{"compound": "orthorhombic ZnBeO2 (zinc beryllium oxide)", "space_group": "#33", "method": "r2SCAN+rVV10", "splitting between the lowest and next conduction bands at the conduction band minimum [eV]": 3.65, "minimum VB1–VB2 splitting over states near the VBM [eV]": 0.00, "lowest hole effective mass in any crystal direction [mₑ]": 1.42, "highest hole effective mass in any crystal direction [mₑ]": 3.76, "energy separation between the VBM and the opposite-spin valence band edge [eV]": 0.00, "splitting between the top two valence bands at the VBM [eV]": 0.05}
{"compound": "tetragonal SiO2", "space_group": "#122", "method": "r2SCAN+rVV10", "splitting between the lowest and next conduction bands at the conduction band minimum [eV]": 3.08, "minimum VB1–VB2 splitting over states near the VBM [eV]": 0.00, "lowest hole effective mass in any crystal direction [mₑ]": 4.62, "highest hole effective mass in any crystal direction [mₑ]": 6.03, "energy separation between the VBM and the opposite-spin valence band edge [eV]": 0.00, "splitting between the top two valence bands at the VBM [eV]": 0.00}
{"compound": "rhombohedral TbH2Br", "space_group": "#166", "method": "r²SCAN", "splitting between the lowest and next conduction bands at the conduction band minimum [eV]": 0.84, "minimum VB1–VB2 splitting over states near the VBM [eV]": 1.64, "lowest hole effective mass in any crystal direction [mₑ]": 0.18, "energy separation between the VBM and the opposite-spin valence band edge [eV]": 0.00, "splitting between the top two valence bands at the VBM [eV]": 1.98}
{"compound": "orthorhombic Zn2BeO3 (zinc beryllium oxide)", "space_group": "#36", "method": "r2SCAN+rVV10", "splitting between the lowest and next conduction bands at the conduction band minimum [eV]": 4.17, "minimum VB1–VB2 splitting over states near the VBM [eV]": 0.00, "lowest hole effective mass in any crystal direction [mₑ]": 1.15, "highest hole effective mass in any crystal direction [mₑ]": 3.50, "energy separation between the VBM and the opposite-spin valence band edge [eV]": 0.00, "splitting between the top two valence bands at the VBM [eV]": 0.04}
{"compound": "AgGaSeS", "space_group": "Cc", "method": "r2SCAN+rVV10", "splitting between the lowest and next conduction bands at the conduction band minimum [eV]": 1.58, "minimum VB1–VB2 splitting over states near the VBM [eV]": 0.24, "lowest hole effective mass in any crystal direction [mₑ]": 0.31, "highest hole effective mass in any crystal direction [mₑ]": 1.59, "energy separation between the VBM and the opposite-spin valence band edge [eV]": 0.00, "splitting between the top two valence bands at the VBM [eV]": 0.31}
{"compound": "monoclinic Pb2CoWO6 (lead cobalt tungsten oxide)", "space_group": "#12", "method": "r2SCAN+rVV10", "splitting between the lowest and next conduction bands at the conduction band minimum [eV]": 0.74, "minimum VB1–VB2 splitting over states near the VBM [eV]": 0.05, "lowest hole effective mass in any crystal direction [mₑ]": 3.02, "highest hole effective mass in any crystal direction [mₑ]": 45.73, "energy separation between the VBM and the opposite-spin valence band edge [eV]": 0.00, "splitting between the top two valence bands at the VBM [eV]": 0.24}
{"compound": "ilmenite ZnSnO3", "method": "r2SCAN+rVV10", "splitting between the lowest and next conduction bands at the conduction band minimum [eV]": 4.06, "minimum VB1–VB2 splitting over states near the VBM [eV]": 0.00, "lowest hole effective mass in any crystal direction [mₑ]": 2.23, "highest hole effective mass in any crystal direction [mₑ]": 4.60, "energy separation between the VBM and the opposite-spin valence band edge [eV]": 0.00, "splitting between the top two valence bands at the VBM [eV]": 0.38}
{"compound": "tetragonal HoMnO4 (holmium manganese oxide)", "space_group": "#141", "method": "r2SCAN+rVV10", "splitting between the lowest and next conduction bands at the conduction band minimum [eV]": 0.70, "minimum VB1–VB2 splitting over states near the VBM [eV]": 0.29, "lowest hole effective mass in any crystal direction [mₑ]": 4.36, "highest hole effective mass in any crystal direction [mₑ]": 4.50, "energy separation between the VBM and the opposite-spin valence band edge [eV]": 0.00, "splitting between the top two valence bands at the VBM [eV]": 0.64}